Computed values

Calculations on scandium gallium oxide (Sc3Ga5O12) [Ia-3d] with r2SCAN, averaged at 300 K yield a mean hole mass of 4.74 mₑ.
With r2SCAN+rVV10, averaged at 300 K, we obtain for alpha-NaOH [Cmcm] a mean hole mass of 2.15 mₑ.
With r2SCAN+rVV10, averaged at 300 K, we obtain for half-Heusler LuPtSb [F-43m] a mean hole mass of 0.21 mₑ.
Calculations on intermetallic ThCoBi [F-43m] with r2SCAN+rVV10, averaged at 300 K yield a mean hole mass of 1.29 mₑ.
With r2SCAN, averaged at 300 K, we obtain for Ga3AsP2 [P3m1] a mean hole mass of 0.411 mₑ.
With r2SCAN+rVV10, averaged at 300 K, we obtain for Ag3CuBr4 [Pm-3m] a mean hole mass of 1.18 mₑ.
With r2SCAN+rVV10, averaged at 300 K, we obtain for sodium copper antimonide (Na2CuSb) [Cmcm] a mean hole mass of 0.58 mₑ.
With PBE, averaged at 300 K, we obtain for silver yttrium bismuth sulfide (Ag2YBiS4) [R-3m] a mean hole mass of 0.607 mₑ.
With r2SCAN, averaged at 300 K, we obtain for Tl5S2I [I4/mcm] a mean hole mass of 0.47 mₑ.
With r2SCAN+rVV10, averaged at 300 K, we obtain for YSeBr [Pmmn] a mean hole mass of 0.82 mₑ.
Calculations on magnesium zirconium nitride (MgZrN2) [P-6m2] with r2SCAN+rVV10, averaged at 300 K yield a mean hole mass of 0.42 mₑ.
With r2SCAN+rVV10, averaged at 300 K, we obtain for hafnium tin sulfide (HfSnS3) [Cmc21] a mean hole mass of 0.83 mₑ.